Simulation summary

compound & space group & system & measured & theory & remark & result \\
\hline
cubic barium tantalum oxide BaTaO$_{3}$ & Pm$\bar{3}$m & - & - & SCAN & - & density of states within about 0.4 eV of the Fermi level 0.234 states/eV per atom \\
hexagonal tantalum vanadium nitride TaVN$_{2}$ & P$\bar{6}$m2 & - & - & PET-MAD-S 1.6 (machine-learned potential) & - & elastic constant C44 231.2 GPa \\
trigonal tin phosphide SnP & P$\bar{3}$m1 & - & - & LDA & doubtful: it includes the strain energy of another functional's geometry & formation energy 0.0 eV per atom \\
NaLiNb2O6 & R3 & N substituting for O (4-fold site), 1 in 24 & - & r²SCAN0 & doubtful & calculated widest gap near the Fermi level 3.157 eV \\
cubic intermetallic Co$_{3}$Cu(111) surface & Pm$\bar{3}$m & film 8.2 angstroms in thickness & - & PBEsol & - & magnetic moment 1.3 μB per atom \\
FeNiB & Ima2 & (010) surface, 10.0 Å film & - & PBEsol & - & density of states within about 0.2 eV of the Fermi level 0.759 states/eV per atom; spin polarisation near the Fermi level -48.77 %; largest spin moment on one atom 2.484 μB \\
In2Ga2As3P & Fmm2 & - & - & PBEsol & - & mean distance from P to its 4 nearest neighbours 2.465 Å \\
Zr10AlGaSn6 & P-31m & - & - & PBEsol & - & density of states within about 0.4 eV of the Fermi level 0.602 states/eV per atom \\
cubic Ti(110) surface & Fm$\bar{3}$m & film 8.6 angstroms in thickness & Ti (phase not stated): mean surface energy = 1.69 J/m² (at the melting point) & r2SCAN & - & surface energy 2.0 J/m² \\
monoclinic SnPbGe$_{2}$Se$_{4}$ & Pm & - & - & rVV10 & - & calculated band gap 0.6 eV \\
trigonal gallium aluminum antimonide GaAlSb$_{2}$(11$\bar{2}$0) surface & P3m1 & film 6.5 angstroms in thickness & - & HSE06@PBE & - & calculated smallest direct gap 1.420 eV \\
hexagonal niobium selenide NbSe$_{2}$ & P6$_{3}$/mmc & ultrathin sheet, thickness of 4 layers & - & rev-vdW-DF2 & doubtful & work function 5.8 eV \\
orthorhombic lead tin oxide PbSnO$_{2}$(110) surface & Imma & film 7.9 angstroms in thickness & - & LDA & - & electron affinity 3.6 eV \\
monoclinic SnHgSeTe & Pm & point defect As$_\text{Se}$ (next to 1 Hg and 5 Sn), 25% As doping, -1.6% biaxial strain in the (100) plane ({100} in the parent tetragonal cell) & - & rev-vdW-DF2 & - & density of states within about 0.4 eV of the Fermi level 0.386 states/eV per atom \\
tetragonal PtNiSiGe & P4mm & - & - & PET-OMat-S (machine-learned potential) & - & volume 14 Å³ per atom \\
orthorhombic intermetallic TaW(100) surface & Cmmm & film 6.5 angstroms in thickness & - & vdW-DF & - & density of states within about 0.2 eV of the Fermi level 1.579 states/eV per atom \\
tetragonal europium yttrium selenide EuY$_{2}$Se$_{4}$ & I$\bar{4}$2d & point defect Ca$_\text{Y}$, substitution level 1/8 & - & PBE & - & lattice constant a 8.861 Å; lattice constant c 8.799 Å; mean distance from the doped site to its 8 nearest neighbours 3.101 Å; change in volume per atom 0.389 % \\
cubic manganese zinc gallium nitride Mn$_{6}$ZnGaN$_{2}$ & Fm$\bar{3}$m & - & - & PBE & - & density of states within about 0.4 eV of the Fermi level 0.740 states/eV per atom; spin polarisation near the Fermi level -19.70 %; largest spin moment on one atom 1.270 μB \\
trigonal GaAlNAs(11$\bar{2}$0) surface & P3m1 & film 5.3 angstroms in thickness & - & PBEsol & - & ionization energy 5.0 eV \\
InGa3Se2S2 & P3m1 & Sn substituting for Ga (next to 1 Ga and 3 Se), 1 in 12 & - & PBE+D3(BJ) & - & lattice constant a 3.777 Å; lattice constant c 15.77 Å; mean distance from the doped site to its 4 nearest neighbours 2.641 Å; change in volume per atom 1.233 % \\
hexagonal silver chloride AgCl(10$\bar{1}$0) surface & P6$_{3}$mc & film 10.9 angstroms in thickness & - & RPBE+D3 & doubtful: it includes the strain energy of another functional's geometry & surface energy 0.3 J/m² \\
L10 NiCu(110) surface & - & film 7.0 angstroms in thickness & - & PBE & doubtful & density of states within about 0.2 eV of the Fermi level 1.295 states/eV per atom \\
WZ InP(10$\bar{1}$0) surface & - & film 14.2 angstroms in thickness & InP (zincblende, F-43m): electron affinity = 4.5 eV (298 K) & LDA & - & electron affinity 4.4 eV \\
orthorhombic tridymite (SiO$_{2}$) & C222$_{1}$ & - & SiO2 (phase not stated): band gap = 9.0 eV (indirect) & HSE06@PBE & - & calculated band gap 7.4 eV \\
tetragonal yttrium gallium nitride YGaN$_{2}$ & P$\bar{4}$m2 & point defect V$_\text{Y}^{×}$, 32-atom host supercell, chemical potentials taken from the elemental phases & - & PBEsol & - & formation energy 7.8 eV \\
cubic intermetallic AgPb(110) surface & Pm$\bar{3}$m & film 15.5 angstroms in thickness & - & WC & - & density of states within about 0.2 eV of the Fermi level 0.463 states/eV per atom \\
NbWCN & P3m1 & - & - & PBEsol & - & density of states within about 0.4 eV of the Fermi level 0.271 states/eV per atom \\
orthorhombic Al$_{8}$Sb$_{7}$As & Fmm2 & - & - & PET-OMAD-S (machine-learned potential) & - & formation energy -0.1 eV per atom \\
hexagonal indium aluminum sulfide InAlS$_{3}$ & P6$_{3}$/mmc & - & - & LDA & - & lattice constant a 3.909 Å; lattice constant c 15.12 Å; density 3.950 g/cm³; mean distance to the nearest neighbour 2.399 Å; shortest distance between two atoms 2.257 Å \\
orthorhombic SnSiO$_{4}$(110) surface & C222$_{1}$ & film 15.4 angstroms in thickness & - & PBEsol & - & ionization energy 8.3 eV \\
Pt & - & point defect Ni$_\text{Pt}$, with 6.25% nickel & - & PBEsol & - & density of states within about 0.4 eV of the Fermi level 1.559 states/eV per atom \\
rhombohedral cadmium zinc sulfide CdZnS$_{2}$ & R3m & point defect Cu$_\text{Zn}$, substitution level 1/7 & - & revPBE & doubtful: it includes the strain energy of another functional's geometry & substitution energy 2.0 eV \\